Simulation summary

## α-cristobalite SiO2(101) with 4.9 single silanols per nm², reaction O-SiH3* + H2Se → O-SiH2(SeH)* + H2 (co-reactant's ligand exchange; following O-H* + SiH3(NiPr2) → O-SiH3* + HNiPr2; the grafted Si is bonded to one O of the surface), 1.63 nm² cell
RPBE//r²SCAN+rVV10 results
remark: not checked against measurements
reactant adsorption energy (negative if bound): -0.03 eV
overall reaction energy ΔE (isolated reactants → isolated products): -0.52 eV
energy of the separated products relative to the separated reactants for the best site identified: -0.58 eV
pre-desorption reaction energy E_rxn (vs. separated reactants): -0.51 eV
energy change on desorption of the product molecule (adsorbed → gas): -0.01 eV